First-principles data

the reaction SiH2Cl2* → SiH2Cl* + Cl* on Si-terminated Mo3Si(110) precovered with 7.4 Br per nm², 1.35 nm² cell by r2SCAN+rVV10//rev-vdW-DF2 (remark: not checked against measurements) → ΔrE for separately adsorbed species 1.26 eV